First-principles data

splitting of surface-bound (CH$_3$)$_3$CNH$_2$ into surface-bound CH$_3$C(CH$_2$)(CH$_3$)NH$_2$ and H on the ruthenium (0001) surface already carrying 1.9 ethylcyclopentadienyl ligands per square nanometer, surface cell area 1.59 nm²
functional: RPBE//rev-vdW-DF2
remark: the clean surface's cell may differ in width
change in transition-state energy from the clean surface, with both energies relative to the gas: 0.54 eV

MoO$_2$Br$_2$* → MoO$_2$Br* + Br* on Mo(110) precovered with 23.2 B/nm², surface cell area 1.12 nm²
functional: r²SCAN+rVV10//rev-vdW-DF2
remark: the same calculation in rev-vdW-DF2 missed its lab check on clean surfaces' barriers; it binds differently on the clean surface
change in transition-state energy from the clean surface, with both energies relative to the gas: 5.44 eV

elementary step C$_2$H$_2$_ad → 2 CH_ad on Rh(111) with a N precoverage of 4.0 × 10¹⁴ atoms/cm², surface cell area 1.01 nm²
functional: RPBE//rev-vdW-DF2
remark: the saddle has no imaginary mode on a rigid slab; DFT didn't follow the whole path; the clean surface's value is doubtful
change in transition-state energy from the clean surface, with both energies relative to the gas: 0.22 eV

the reaction Ir(EtCp)(cod)* → Ir(cyclo[C(CHCH3)CHCHCHCH])(cod)* + H* on Ir(111) precovered with 3.7 NH per nm², 1.61 nm² cell, cod: 1,5-cyclooctadiene
functional: optB88-vdW//rev-vdW-DF2
remark: the same calculation in rev-vdW-DF2 missed its lab check on clean surfaces' barriers; the search may have missed a lower arrangement of the layer; it binds differently on the clean surface
change in transition-state energy from the clean surface, with both energies relative to the gas: 0.62 eV